individual Rh atom on a free-standing 1H-TaS2 monolayer in which O occupies one S site of the upper S plane, at the transition state for passing through / rev-vdW-DF2 / height above the sheet's mid-plane 0.86 Å / Bader charge of Rh -0.01 e / Hirshfeld moment of Rh 0.00 μB / net spin moment 0 μB / shortest Rh-O distance 2.27 Å / shortest Rh-Ta distance 2.41 Å
S-doped puckered GeS monolayer, S on the Ge sublattice, free-standing / r2SCAN+rVV10 / most stable charge with Fermi level in mid gap 0.00 e
aqueous [NbOCl(OH)2(H2O)2], distorted octahedral, singlet / ωB97M-V/SMD//B3LYP-D4 with no outer waters / intrinsic atomic orbital charge on Nb 1.73 e / intrinsic atomic orbital charge on the Cl ligand -0.56 e / mean intrinsic atomic orbital charge per hydroxide ligand -0.40 e / mean intrinsic atomic orbital charge per water ligand 0.14 e / intrinsic atomic orbital charge on the oxo ligand -0.65 e / intrinsic atomic orbital charge on the most positive H 0.442 e
one Sc atom on free-standing monolayer 1H-MoSe2 with one Se vacancy in the upper face, at the transition state for passing through / r2SCAN+rVV10 / height above the sheet's mid-plane 0.56 Å / Bader charge of Sc 1.44 e / Hirshfeld moment of Sc 0.21 μB / net spin moment 1 μB / shortest Sc-Se distance 2.48 Å / shortest Sc-Mo distance 2.50 Å
amorphous In-Ga-Zn oxide (In:Ga:Zn = 3:1:1), In atom (bonded to 6 O; 3.81 Å from the defect) at an O vacancy holding one H (charge -1; as H on metal; the missing O was bonded to 2 In and 2 Zn; nearest metals Ga at 1.6 Å, In at 1.6 Å, Zn at 2.1 Å, Ga at 3.2 Å and Zn at 3.4 Å) / LAK on r2SCAN geometries (remark: such values missed their lab check, which had only other elements; a learned potential made the glass; it may ionize in a larger cell; metals trap two of the electrons, and in HSE06 such forms are almost never as stable as charge +1) / quadrupole coupling C_Q of ¹¹⁵In 161 MHz
adsorbate-free Ru(0001), W atom (in C10H24N3W; bonded to 3 N, and to Ru of the surface) of reacted W(NtBu)2(NMe2)2 (split into C10H24N3W (on Ru) and C2H6N (on Ru)), coverage 0.63 per nm² / PBEsol ΔSCF on r2SCAN+rVV10 geometries (remark: its lab check passed, but had no case like this; its calibration, in a metal, may not carry over; other products may be lower; less sure for a transition metal in a compound) / core-level W 4f7/2 binding energy (from the Fermi level, calibrated to one measured line) 31.95 eV
the gas-phase dissociative electron attachment e⁻ + As(NMe2)2 → As(NMe2)⁻ + NMe2 / CCSD(T)//ωB97X-D3(BJ) (remark: not checked against measurements) / thermochemical threshold energy at 0 K 1.52 eV
gas-phase dissociation Ga(OEt) → Ga + OEt / B2GP-PLYP-D3(BJ)//ωB97X-D3(BJ) (remark: not checked against measurements; a structure keeps a stray imaginary mode) / bond dissociation energy at 0 K 4.14 eV